Calculated properties

formula, space group, system, theory, remark, ω_max(Γ) [cm-1]
half-Heusler TiPtGe, F4̄3m, biaxially strained by -1.6% in the (001) plane, GGA-PBEsol, without LO-TO splitting, 258